Simulation summary

La2AlTe [P4/mmm], on the lattice of La2GaTe by HISS => calculated E_gap 0.0 eV
CrNi₂ intermetallic [P6₃/mmc, hexagonal], on the lattice of CrRh2 by r²SCAN (remark: doubtful; without LO-TO splitting) => highest Γ-point phonon frequency 210 cm-1